scalar-relativistic r2SCAN gives a pair of neutral H and Kr atoms in vacuum (lowest electronic state found) a HOMO level at 0.6 Å separation of -2.45 eV, a HOMO level at 0.7 Å separation of -2.44 eV, a HOMO level at 0.8 Å separation of -2.43 eV, a HOMO level at 0.9 Å separation of -2.44 eV, a HOMO level at 1 Å separation of -2.36 eV and a HOMO level at 1.1 Å separation of -2.32 eV. scalar-relativistic r2SCAN gives a pair of neutral Se and Cs atoms in vacuum (lowest electronic state found) a HOMO level at 0.3 Å separation of -3.55 eV, a HOMO level at 0.35 Å separation of -2.40 eV, a HOMO level at 0.4 Å separation of -3.72 eV, a HOMO level at 0.45 Å separation of -3.04 eV, a HOMO level at 0.5 Å separation of -3.51 eV and a HOMO level at 0.6 Å separation of -4.26 eV. scalar-relativistic r2SCAN predicts that a pair of neutral Fe and Xe atoms in vacuum (lowest electronic state found) has a HOMO level at 1.3 Å separation of -4.70 eV, a HOMO level at 1.4 Å separation of -4.18 eV, a HOMO level at 1.5 Å separation of -3.83 eV, a HOMO level at 1.6 Å separation of -3.56 eV, a HOMO level at 1.8 Å separation of -3.16 eV and a HOMO level at 2 Å separation of -3.52 eV. scalar-relativistic r2SCAN gives a pair of neutral Si and Ag atoms in vacuum (lowest electronic state found) a HOMO level at 0.2 Å separation of -6.05 eV, a HOMO level at 0.25 Å separation of -6.92 eV, a HOMO level at 0.3 Å separation of -6.58 eV, a HOMO level at 0.35 Å separation of -6.62 eV, a HOMO level at 0.4 Å separation of -6.35 eV and a HOMO level at 0.45 Å separation of -6.68 eV. scalar-relativistic r2SCAN gives a pair of neutral Mn and Lu atoms in vacuum (lowest electronic state found) a HOMO level at 0.3 Å separation of -4.47 eV, a HOMO level at 0.35 Å separation of -4.74 eV, a HOMO level at 0.4 Å separation of -6.00 eV, a HOMO level at 0.45 Å separation of -5.53 eV, a HOMO level at 0.5 Å separation of -5.07 eV and a HOMO level at 0.6 Å separation of -4.56 eV. scalar-relativistic r2SCAN predicts that a pair of neutral Mg and Si atoms in vacuum (lowest electronic state found) has a HOMO level at 0.8 Å separation of -5.43 eV, a HOMO level at 0.9 Å separation of -5.34 eV, a HOMO level at 1 Å separation of -5.27 eV, a HOMO level at 1.1 Å separation of -5.18 eV, a HOMO level at 1.2 Å separation of -5.05 eV and a HOMO level at 1.3 Å separation of -4.87 eV. scalar-relativistic r2SCAN predicts that a pair of neutral Te and W atoms in vacuum (lowest electronic state found) has a HOMO level at 0.9 Å separation of -4.71 eV, a HOMO level at 1 Å separation of -4.80 eV, a HOMO level at 1.1 Å separation of -4.87 eV, a HOMO level at 1.2 Å separation of -4.90 eV, a HOMO level at 1.3 Å separation of -4.42 eV and a HOMO level at 1.4 Å separation of -4.45 eV. scalar-relativistic r2SCAN gives a pair of neutral Cl and Te atoms in vacuum (lowest electronic state found) a HOMO level at 1.2 Å separation of -3.56 eV, a HOMO level at 1.3 Å separation of -3.65 eV, a HOMO level at 1.4 Å separation of -3.79 eV, a HOMO level at 1.5 Å separation of -3.96 eV, a HOMO level at 1.6 Å separation of -4.15 eV and a HOMO level at 1.8 Å separation of -4.58 eV.